Computed values

Compound  Symmetry  Case  Functional  Remark  v_F (Fermi-surface average) [×10⁵ m/s]
CaPtAl  Pnma  r2SCAN structure, axes b < a < c  DFT-HSE06  -  6.79
NbNiGe  Pnma  r2SCAN structure, axes b < a < c  DFT-HSE06  -  3.84
Nb3Bi  Pm-3n, No. 223  at the r2SCAN equilibrium geometry  DFT-r2SCAN  -  3.39
Pt3Bi2Se2  I213, No. 199  at the r2SCAN equilibrium geometry  r2SCAN + SOC  -  5.51
La4Rh3  I-43d, No. 220  at the r2SCAN equilibrium geometry  DFT-r2SCAN  -  2.94
TaRhTe4  Pmn21, No. 31  relaxed using the r2SCAN functional, a the shortest axis and c the longest  DFT-HSE06  without dispersion, so weakly bound layers or chains may lie too far apart; its Fermi surface is small, so slight doping could change this greatly; this method found a gap on its coarse mesh, which may be false  3.21
NbNiP2  Pnma, No. 62  r2SCAN-relaxed structure, b < a < c  DFT-r2SCAN  -  3.95
YPdGa  Pnma, No. 62  r2SCAN-relaxed structure, b < a < c  r2SCAN + SOC  -  4.56
Mg3Ir  P63cm  r2SCAN structure  LAK  -  7.10
1T-TiTe2  P-3m1, No. 164  at the r2SCAN equilibrium geometry  r2SCAN + SOC  without dispersion, so weakly bound layers or chains may lie too far apart; the lattice has imaginary phonons at 295 K in one or more functionals  4.06
digenite (Cu9S5)  -  at the r2SCAN equilibrium geometry  DFT-PBEsol  -  3.02
W2B  I4/mcm, No. 140  at the r2SCAN equilibrium geometry  LAK  the lattice has imaginary phonons at 295 K in one or more functionals  6.72
LaRh3Si2  P6/mmm, No. 191  at the r2SCAN equilibrium geometry  DFT-HSE06  -  9.82
BaCu2Ga  R-3m, No. 166  at the r2SCAN equilibrium geometry  DFT-PBEsol  -  7.47
ZrIr  Cmcm, No. 63  r²SCAN geometry, a < c < b setting  DFT-HSE06  -  7.22
CaCu5-type YCu5  -  at the r2SCAN equilibrium geometry  LAK  -  7.07
Li2Sr3  P42/mnm, No. 136  at the r2SCAN equilibrium geometry  DFT-r2SCAN  the structure isn't fully relaxed  3.92
SrPb3  Pm-3m, No. 221  at the r2SCAN equilibrium geometry  LAK  the lattice has imaginary phonons at 295 K in one or more functionals  9.78
Ta2Se3  P21/m  r2SCAN structure, axes b < a < c  r2SCAN + SOC  -  2.75
LaPdGa6  P4/mmm, No. 123  at the r2SCAN equilibrium geometry  LAK  -  8.46
Hf5Sn4  P63/mcm, No. 193  at the r2SCAN equilibrium geometry  DFT-HSE06  -  5.18
LaAuAl3  I4mm  r2SCAN structure  DFT-PBEsol  -  7.42
Zr5Pt3  P63/mcm, No. 193  at the r2SCAN equilibrium geometry  r2SCAN + SOC  -  2.02
MgAlSi  Pnma, No. 62  r2SCAN-relaxed structure, b < a < c  DFT-PBEsol  -  9.30